compound	space group	functional	cell volume per atom [A^3/atom]
Ti4TaC4	I4/m	DFT (LDA)	11.0
ZnPt5P	P4/mmm	DFT (PBEsol)	14.8